First-principles data

crystal & symmetry & system & functional & remark & result \\
\hline
monoclinic Pt3Si & C2/m, monoclinic & - & HSEsol & - & electronic density of states near the Fermi level (within about 0.2 eV) 0.140 states/eV per atom \\
monoclinic Ta2RhTe6 & C2/m, monoclinic & - & r²SCAN+rVV10 & - & electronic density of states near the Fermi level (within about 0.2 eV) 0.471 states/eV per atom \\
tetragonal CrPt5 & P4/mmm, tetragonal & - & DFT-PBEsol & - & electronic density of states near the Fermi level (within about 0.2 eV) 1.245 states/eV per atom; spin polarization near E_F 4.54 %; largest local spin magnetic moment μ_spin 0.417 Bohr magnetons \\
rhombohedral Nb3Ru3Ga2 & R3m, rhombohedral & at the lattice parameters of V3Ru3Ga2 & DFT-r2SCAN & - & electronic density of states near the Fermi level (within about 0.2 eV) 0.654 states/eV per atom \\
WPt5 & P4/mmm & at 8 GPa & rSCAN & - & electronic density of states near the Fermi level (within about 0.2 eV) 1.111 states/eV per atom \\
rhombohedral Te3As4 & R-3m, rhombohedral & biaxially strained by -2.4% in the (0001) plane & r²SCAN+D4 & doubtful: the k-mesh, or the interpolation on it, may be too coarse & electronic density of states near the Fermi level (within about 0.2 eV) 0.134 states/eV per atom \\
tetragonal Au5SnSb & P4/mmm, tetragonal & - & SCAN & - & electronic density of states near the Fermi level (within about 0.2 eV) 0.408 states/eV per atom \\
tetragonal La2CrCo3P4 & P-4m2, tetragonal & - & DFT-r2SCAN & doubtful & electronic density of states near the Fermi level (within about 0.2 eV) 0.421 states/eV per atom; spin polarization near E_F 17.46 %; largest local spin magnetic moment μ_spin 3.373 Bohr magnetons \\
tetragonal MnAl2 & P4/mmm, tetragonal & - & DFT-PBEsol & - & electronic density of states near the Fermi level (within about 0.2 eV) 0.548 states/eV per atom; Fermi-surface average of v_F 3.811 10⁵ m/s; spin polarization near E_F -5.37 %; G_H 77.78 GPa; E_Hill 188.6 GPa; c11 244.5 GPa \\
monoclinic IrNiCu2 & C2/m, monoclinic & biaxially strained by -1% in the (100) plane & DFT-r2SCAN & - & electronic density of states near the Fermi level (within about 0.2 eV) 0.853 states/eV per atom; Fermi-surface average of v_F 3.190 10⁵ m/s; strain energy 3.606 meV/atom; average of the two in-plane principal stresses (tension taken as positive) -4.995 GPa \\
rhombohedral SnCd4Se4Te & R3m, rhombohedral & - & r²SCAN+rVV10 & - & electronic density of states near the Fermi level (within about 0.2 eV) 0.126 states/eV per atom \\
BaPdZn3 & Pm-3m & at 2 GPa & WC & - & electronic density of states near the Fermi level (within about 0.2 eV) 0.544 states/eV per atom \\
orthorhombic CuSnZn2O4 & Imm2, orthorhombic & at 8 GPa & r²SCAN+D3(BJ) & - & electronic density of states near the Fermi level (within about 0.2 eV) 0.382 states/eV per atom \\
TaIr3 & I4/mmm & - & r²SCAN+D3(BJ) & - & electronic density of states near the Fermi level (within about 0.2 eV) 0.505 states/eV per atom; structural energy difference relative to the Pm-3m form 80.37 meV/atom \\
tetragonal V3Pd2Pt & P4/mmm, tetragonal & under uniaxial strain of +0.8% in the [110] direction & DFT-r2SCAN & - & electronic density of states near the Fermi level (within about 0.2 eV) 0.800 states/eV per atom; strain energy 0.472 meV/atom; applied uniaxial stress (σ > 0 for tension) 1.336 GPa \\
trigonal Hf2SnS4Te2 & P3m1, trigonal & - & r²SCAN-L & - & electronic density of states near the Fermi level (within about 0.2 eV) 0.194 states/eV per atom \\
tetragonal NbF4 & I4/mmm, tetragonal & biaxially strained by +2% in the (001) plane & r²SCAN+D3(BJ) & doubtful: the average over energy may be far from the value at the Fermi level itself, and can even change the other way & electronic density of states near the Fermi level (within about 0.2 eV) 0.357 states/eV per atom \\
Sc3Rh2Pt & P4/mmm & -2% biaxial strain in the (001) plane & DFT-PBEsol & doubtful: the k-mesh, or the interpolation on it, may be too coarse & electronic density of states near the Fermi level (within about 0.2 eV) 0.415 states/eV per atom; strain energy 10.32 meV/atom; average of the two in-plane principal stresses (tension taken as positive) -4.359 GPa \\
rhombohedral Nb2PtCo3 & R-3m, rhombohedral & under uniaxial strain of +1% in the [1-100] direction & DFT-PBEsol & - & electronic density of states near the Fermi level (within about 0.2 eV) 1.510 states/eV per atom; strain energy 1.336 meV/atom; applied uniaxial stress (σ > 0 for tension) 3.228 GPa \\
orthorhombic Ba2RhPdSn4 & Amm2, orthorhombic & at 6 GPa & SCAN & - & electronic density of states near the Fermi level (within about 0.2 eV) 0.406 states/eV per atom \\
RuB & P-6m2 & -0.8% uniaxial strain along [11-20] & AM05 & - & electronic density of states near the Fermi level (within about 0.2 eV) 0.276 states/eV per atom; Fermi-surface average of v_F 6.595 10⁵ m/s \\
Zr2S & P63/mmc & - & OFR2 & - & electronic density of states near the Fermi level (within about 0.2 eV) 0.417 states/eV per atom \\
tetragonal Pb2NbO4 & I4/mmm, tetragonal & - & rev-vdW-DF2 & - & electronic density of states near the Fermi level (within about 0.2 eV) 0.455 states/eV per atom \\
tetragonal SrAu3Ge & P4/nmm, tetragonal & - & r²SCAN+rVV10+SOC & - & electronic density of states near the Fermi level (within about 0.2 eV) 0.429 states/eV per atom \\
trigonal Zr3S2Se2Te2 & P-3m1, trigonal & - & BEEF-vdW & - & electronic density of states near the Fermi level (within about 0.2 eV) 0.222 states/eV per atom \\
TaRhAu & I4mm & - & vdW-DF-cx & - & electronic density of states near the Fermi level (within about 0.2 eV) 0.580 states/eV per atom; Fermi-surface average of v_F 3.657 10⁵ m/s \\
Ti5Pb4 & I4/mmm & on the lattice of Ti5In4 & DFT-r2SCAN & - & electronic density of states near the Fermi level (within about 0.2 eV) 0.725 states/eV per atom; spin polarization near E_F -5.33 %; largest local spin magnetic moment μ_spin 0.544 Bohr magnetons \\
hexagonal YPd2Al & P63/mmc, hexagonal & biaxially strained by +1% in the (0001) plane & DFT-HSE06 & - & electronic density of states near the Fermi level (within about 0.2 eV) 0.475 states/eV per atom; strain energy 2.066 meV/atom; average of the two in-plane principal stresses (tension taken as positive) 1.745 GPa \\
orthorhombic TiTaCo4Ni2 & Pmm2, orthorhombic & - & DFT-r2SCAN & doubtful & electronic density of states near the Fermi level (within about 0.2 eV) 0.427 states/eV per atom; spin polarization near E_F -86.86 %; largest local spin magnetic moment μ_spin 1.175 Bohr magnetons; element-resolved orbital moment for the most magnetic element 0.040 Bohr magnetons \\
SnPdTe3Se & P3m1 & +1.5% biaxial strain in the (0001) plane & DFT (LDA) & - & electronic density of states near the Fermi level (within about 0.2 eV) 0.445 states/eV per atom \\
rock-salt YSe & Fm-3m, cubic & - & LAK & - & electronic density of states near the Fermi level (within about 0.2 eV) 0.513 states/eV per atom; Fermi-surface average of v_F 8.273 10⁵ m/s \\
hexagonal ScNiGa & P-62m, hexagonal & +3% [1-100] uniaxial strain, lateral dimensions fixed & vdW-DF2 & doubtful & electronic density of states near the Fermi level (within about 0.2 eV) 0.773 states/eV per atom \\